Computed values

PET-OMat-S (machine-learned potential) predicts that the neutral potassium vacancy in germylpotassium (Pmn2_1) (40-atom supercell, referenced to the pure elements) has a formation enthalpy of 1.76 eV. r²SCAN+SOC gives the neutral gallium vacancy (6-fold site) in AlGa8Pd6 (R-3) (30-atom supercell, referenced to the pure elements) (remark: doubtful: it includes the strain energy of another functional's geometry) a formation enthalpy of 1.19 eV. optB86b-vdW gives a neutral Kr interstitial in Fr2LiInCl6 (Fm-3m) (40-atom cell, from the pure elements) (remark: doubtful: it includes the strain energy of another functional's geometry) a formation enthalpy of 2.51 eV. optB88-vdW gives the neutral sulfur vacancy (site 6 of 6) in Zn2Hg3CdS6 (P3m1) (36-atom supercell, referenced to the pure elements) (remark: doubtful: it includes the strain energy of another functional's geometry) a formation enthalpy of 1.91 eV.